Computed values

free-standing (011) slab of monoclinic (P21/c) Hf0.5Zr0.5O2 with 8 cation layers, Hf and Zr ordered in alternating planes, 1 × (O → 2 Cl) per face per 38 Å² surface cell / r2SCAN+rVV10 (remark: the same calculation in HSE06 missed its lab check; the k-mesh can miss a band edge) / ionization energy (IE) from the bulk VBM to the higher of the two faces' vacuum levels 8.77 eV / bulk-referenced ionization potential on the side with the lower vacuum level 8.73 eV
polar o-phase (Pca21) HfO2 (101) film with 8 layers of metal ions and vacuum on both sides, polar axis ∥ c, double-sided H2O adsorption at 4 per 36 Å² per face / one-shot HSE06 on r2SCAN+rVV10 orbitals and geometries (remark: not checked against measurements; it may have no barrier to the lower form; some molecules are loosely bound and turn easily; sensitive to the arrangement of H; only metastable; the k-mesh can miss a band edge) / IE of the P⁻ face 6.80 eV / electron affinity (EA) on the face with negative polarisation charge 2.43 eV